Calculated properties

r2SCAN predicts that In₅BP₃Sb₃ (space group P3m1) has an elastic stiffness coefficient c44 of 23.92 GPa, a Poisson's ratio from the Hill-averaged bulk and shear moduli of 0.285, an empirically predicted hardness H_V of 4.392 GPa, a longitudinal acoustic velocity (polycrystalline average) of 4.293 km s⁻¹, a transverse sound velocity v_t of the polycrystalline aggregate of 2.355 km s⁻¹ and a θ_D from the mean sound velocity of 258.9 K.
AM05 predicts that NiCuAl₂ (space group Imm2) has a near-Fermi-level density of states (DOS, window half-width ≈ 0.2 eV) of 0.393 states/eV per atom and a mean magnitude of the group velocity on the Fermi surface of 6.486 10⁵ m/s.
vdW-DF2 gives In₄Al₃P₆Sb (space group R3m) a softest optical mode frequency at q = 0 (negative if unstable) of 31.42 cm⁻¹.
OFR2 gives Heusler ZrCo₂Al a near-Fermi-level density of states (DOS, window half-width ≈ 0.2 eV) of 0.356 states/eV per atom, a mean magnitude of the group velocity on the Fermi surface of 3.851 10⁵ m/s, a spin polarization near the Fermi level of 97.86 % and a largest local magnetic moment (spin contribution) of 0.661 Bohr magnetons.
PET-OMAD-S (machine-learned potential) gives Sb2AlP2As (space group I4/mmm) an elastic stiffness coefficient c11 of 130.6 GPa, an elastic stiffness coefficient c12 of 85.20 GPa, an elastic stiffness coefficient c13 of 24.93 GPa, an elastic stiffness coefficient c33 of 188.0 GPa and an elastic stiffness coefficient c44 of -11.35 GPa.
PBEsol predicts that Re₃FeCo₄ (space group I4/mmm) has a volume per atom of 11.7 Å³ per atom.
HSE06 gives La₂STeH₂ (space group P3̄m1) (uniaxial strain ε = +2% along [11̄00]) a lattice parameter along the a axis of 4.190 angstrom, a cell length c of 8.133 angstrom, a density of 5.972 g/cm3, a mean NN distance of 2.638 angstrom, a shortest S–X distance (X in the first shell) of 3.015 angstrom and a longest S–X distance (X = first-shell neighbor) of 3.071 angstrom.
LDA predicts that BaCo₆As₂ (space group P4/mmm) (under biaxial strain of +2.4% in the (001) plane) has a computed bandgap energy of 0.00 eV.